Simulation summary

cuprous iodide, two-dimensional (2D) nanosheet / GFN1-xTB (tight binding) / lowest zone-center optical phonon frequency (negative if imaginary): 22.55 1/cm
MoZrSi4 (space group Cmme, no. 67) / PET-OMAD-S (machine-learned potential) / lowest zone-center optical phonon frequency (negative if imaginary): 103.1 1/cm
Sc2LuLaO6 (space group R3, no. 146) / MACE-MPA-0 (machine-learned potential) / lowest zone-center optical phonon frequency (negative if imaginary): 76.73 1/cm
FeLi2Te2 (space group P-4m2, no. 115) / PET-OMat-S (machine-learned potential) (remark: not the ground state) / lowest zone-center optical phonon frequency (negative if imaginary): 68.24 1/cm
TiSiO4 (space group Cmmm) / SevenNet-l3i5+D3(BJ) (machine-learned potential) / lowest zone-center optical phonon frequency (negative if imaginary): 169.8 1/cm
wurtzite gallium antimonide / PET-MAD-S 1.6 (machine-learned potential) / lowest zone-center optical phonon frequency (negative if imaginary): 49.92 1/cm
tetragonal BaTiO3 (space group P4mm), +1% uniaxial strain along [001], other dimensions held / rigid-ion Morse (force field) (remark: doubtful) / lowest zone-center optical phonon frequency (negative if imaginary): 188.5 1/cm
GaAl2As2Sb (space group Imm2) / DFT (PBEsol) / lowest zone-center optical phonon frequency (negative if imaginary): 66.42 1/cm
LiScO2 (space group P41212) / r2SCAN meta-GGA / lowest zone-center optical phonon frequency (negative if imaginary): 74.46 1/cm
ZnCdSe2 (space group P-4m2, no. 115) / CHGNet 0.3.0 (machine-learned potential) / lowest zone-center optical phonon frequency (negative if imaginary): 37.97 1/cm
Cd2SrAs2 (space group P-3m1, no. 164), +1.2% biaxial strain in the (0001) plane / PET-MAD-S 1.6 (machine-learned potential) / lowest zone-center optical phonon frequency (negative if imaginary): 60.65 1/cm
Zn2Nb (space group Fd-3m, no. 227) / optB88-vdW / lowest zone-center optical phonon frequency (negative if imaginary): 83.71 1/cm
cubic hafnium dioxide / DFT (PBE) / lowest zone-center optical phonon frequency (negative if imaginary): 231.9 1/cm
As3Sb (space group Pm, no. 6) / DFT (PBEsol) / lowest zone-center optical phonon frequency (negative if imaginary): 62.73 1/cm
NaYbSe2 (space group R-3m) / DFT (PBE) / lowest zone-center optical phonon frequency (negative if imaginary): 102.4 1/cm
ZnHg2Cd2Te5 (space group Imm2, no. 44) / PET-OMat-S (machine-learned potential) / lowest zone-center optical phonon frequency (negative if imaginary): 22.56 1/cm